optB88-vdW//rev-vdW-DF2 run on CH3CH2OH adsorbed on the (111) face of iridium already covered with 1.9 cyclopentadienyl ligands per square nanometer, simulation cell of 1.61 nm² in the surface plane (remark: the same calculation in rev-vdW-DF2 missed its lab check on clean surfaces; the layer has a lower arrangement that the search missed; the clean surface's cell may differ in width; it binds differently on the clean surface) finished: weakening of adsorption relative to the clean surface (positive if weaker) = 0.07 eV